hexagonal lanthanum oxide, Li interstitial migration, q = +1; DFT-r2SCAN (remark: The lowest form's or the saddle's largest moves, in the smaller cell and then in HSE06, add up to over 0.8 Å, so HSE06's value is less sure); migration energy in the (0 0 1) plane 0.35 eV; upper-bound migration barrier for 3D percolation 1.33 eV
Ga6Ba2O11 in Pnnm, C on the O site, Wyckoff position 8h (0.14, 0.95, 0.16), at the chemical potential limit most favourable to the defect; r²SCAN with HSE06 band edges (remark: further charges may be stable); formation energy E_f of the defect with charge -2 for a Fermi level at the top of the valence band 11.04 eV
Cu3Ni in Pm-3m, dilute Mn impurity; DFT-r2SCAN (remark: it replaces Cu; with a chemical potential of 0.0 eV for the replaced atom); heat of solution ΔH_sol from the pure element -0.49 eV
Sn(S1−xTex)2 (x = 0.0555) in P-3m1, randomly substituted solid solution; DFT-HSE06; calculated band-gap energy (incl. SOC) 1.64 eV
Cu2Zn0.625Mg0.375SiS4 in Pmn2_1, randomly substituted solid solution; DFT-r2SCAN; ΔH_mix 1.3 meV/atom; mixing enthalpy interaction parameter 0.043 eV per shared site; mass per unit volume 3.81 g/cm^3; excess volume relative to Vegard's law 0.0 %
monoclinic fergusonite-type holmium niobate(0 1 0) surface, outermost layer 2 O, subsurface Ho, from the bulk band edges; DFT-r2SCAN (remark: 4f levels left out); ionization potential 7.76 eV
K3O3N(1 0 0) surface in I4cm, outermost layer K, subsurface O, from the bulk band edges; DFT-HSE06; ionization potential 2.41 eV
ordered Cd0.8Zn0.2S in R3m, Cd monovacancy, 3a (0, 0, 0.2); r²SCAN with HSE06 band edges (remark: further charges may be stable); free-to-bound emission linewidth at 300 K (electron capture in charge state -1) 0.36 eV
hcp cobalt, vacancy-mediated Au diffusion on the Co sublattice; DFT-r2SCAN (remark: In r2SCAN this host's supercell distorts by itself, as its close-packed layers shift by about 0.02 Å into pairs, which gains about 0.3 eV); 3D migration barrier 0.93 eV; highest transition state energy for dopant hopping 0.69 eV; activation energy for diffusion (Ea) 2.42 eV
ordered MgSn0.5Si0.5As2 in I-4, As monovacancy; DFT-HSE06; trap level Et − Ev (+1/0) 0.88 eV; trap depth Ec − Et (+1/0) 1.01 eV; trap level Et − Ev (0/-1) 1.10 eV; trap depth Ec − Et (0/-1) 0.79 eV
3C-SiC in F-43m, Li on Si's site; DFT-HSE06; emission FWHM at 300 K for hole capture in charge state -1 0.40 eV
MgBa2B6O12 in R-3, Mg-on-Ba antisite defect; r²SCAN with HSE06 band edges; trap level Et − Ev (+1/0) 1.53 eV; trap depth Ec − Et (+1/0) 5.66 eV; trap level Et − Ev (0/-1) 6.39 eV; trap depth Ec − Et (0/-1) 0.81 eV; trap level Et − Ev (-1/-2) 6.85 eV; trap depth Ec − Et (-1/-2) 0.34 eV
Cu7LaO12(2 1 1) surface in Im-3, outermost layer O, subsurface O and O, from the bulk band edges; DFT-r2SCAN; electron affinity χ 6.83 eV
Ga2SbSe4 in P4/nnc, Se monovacancy; DD-RSH-CAM; trap level Et − Ev (+2/0) 1.14 eV; trap depth Ec − Et (+2/0) 1.57 eV; trap level Et − Ev (0/-2) 1.69 eV; trap depth Ec − Et (0/-2) 1.01 eV; trap level Et − Ev (-2/-3) 2.14 eV; trap depth Ec − Et (-2/-3) 0.56 eV
NiZn2O4 in Imma; r²SCAN+U; net magnetic moment μ 0.00 Bohr magnetons per atom
monoclinic zirconia in P2_1/c, Ga on the Zr site complexed with Ca on the Zr site; DFT-r2SCAN (remark: the host may rearrange around Ca_Zr–Ga_Zr(0); the host may rearrange around Ca_Zr(0)); E_bind (positive if bound) for Ca_Zr^{0} + Ga_Zr^{0} → (Ca_Zr-Ga_Zr)^{0} 1.00 eV
InMg2AgSe4 in I-42m; r²SCAN+rVV10; calculated Eg^dir 1.69 eV
rhombohedral barium titanate in R3m, Cu on the Ba site; DD-RSH-CAM; zero-phonon line for hole capture in charge state -1 3.87 eV; reorganization energy for hole capture by the q = -1 defect 1.89 eV; avg. phonon energy (h⁺ capture at q = -1) 43 meV; classical hole capture barrier from the configuration coordinate diagram (initial charge -1) 0.52 eV; PL peak position for radiative hole capture by the -1 charge state 1.98 eV; emission FWHM at 300 K for hole capture in charge state -1 0.81 eV
GaNa3K6Sb4 in P6_3/mmc, Mg on the Ga site; r²SCAN+rVV10 with HSE06 band edges (remark: further charges may be stable); trap level Et − Ev (0/-1) 0.77 eV; trap depth Ec − Et (0/-1) 0.61 eV
WInO4(0 1 0) surface in Cmmm, outermost layer O, subsurface InWO2; r²SCAN+U; energy of filled surface states above the top of the valence band 0.74 eV; E_CBM − ESS (lowest unoccupied surface state) 0.25 eV; mean tensile surface stress (τ11 + τ22)/2 2.0 N/m
Ta2Cu3Tl3S8 in C2, N on the S site, Wyckoff position 4c at (0.17, 1.0, 0.93); DD-RSH-CAM (remark: further charges may be stable); trap level Et − Ev (0/-1) 1.28 eV; trap depth Ec − Et (0/-1) 1.82 eV
Zr3Cu4Si4 in Immm, (001) surface, ending in Zr over 2 Cu; DFT-r2SCAN; vacuum work function 3.66 eV
Ba2TiO4 (barium orthotitanate) in P2_1/c, N on the O site, 4e Wyckoff site, (x, y, z) = (0.28, 0.01, 0.57); r²SCAN with HSE06 band edges (remark: further charges may be stable); free-to-bound emission linewidth at 300 K (electron capture in charge state 0) 0.64 eV
MgCa3O4 in Cmmm, Ca-on-Mg antisite defect, under the most favorable growth conditions for the defect; r²SCAN with HSE06 band edges (remark: Its formation energy is below zero at every Fermi level, so either the crystal takes up this defect in bulk, or a competing phase that would limit it isn't listed); formation energy E_f of the defect with charge 0 for a Fermi level at the top of the valence band -0.48 eV
α-alumina in R-3c, Ge on the Al site complexed with Cl on the O site; DFT-r2SCAN; trap level Et − Ev (+2/0) 3.92 eV; trap level Et − Ev (0/-1) 6.18 eV; trap level Et − Ev (-1/-2) 6.84 eV
In2AgAsS2 in I-4m2, Mn on the In site; r²SCAN+rVV10 with HSE06 band edges; trap level Et − Ev (0/-1) 0.53 eV; trap depth Ec − Et (0/-1) 0.26 eV
wurtzite gallium nitride in P6_3mc, Si on the Ga site complexed with Sc on the Ga site; DFT-HSE06 (remark: shallow levels aren't counted); most favorable charge state for all EF from VBM to CBM 1 e
Ni5Sr6O15(10-11) surface in R32, outermost layer O, subsurface SrNi, from the bulk band edges; r²SCAN+U; electron affinity χ 3.34 eV
Pb3GeO5 in P2_1, Pr on the Pb site, 2a (0.01, 0.73, 0.5); r²SCAN with HSE06 band edges (remark: 4f levels left out); trap level Et − Ev (+1/0) 3.27 eV; trap depth Ec − Et (+1/0) 0.03 eV
CuEu in Pnma; DFT-r2SCAN; local magnetic moment on Eu 6.86 μB
Er3CuSnS7 in P63, Er on Sn's site, in the growth that favours it most; r²SCAN with HSE06 band edges (remark: further charges may be stable); formation energy ΔEf with the Fermi level at the center of the bandgap 1.30 eV
ordered Hf0.5Ti0.5O2(0 1 0) surface in Cmmm, outermost layer O, subsurface HfTiO2; DFT-r2SCAN; change in distance of the outermost O atoms from the slab midplane on relaxation 0.03 Å